Computed values

rutile TiO2 (space group P42/mnm), +1.2% biaxial strain in the (001) plane
functional: SevenNet-0 (machine-learned potential)
strain-induced change in total energy: 2.863 meV atom⁻¹
average in-plane stress (σxx + σyy)/2 (tensile > 0): 3.529 GPa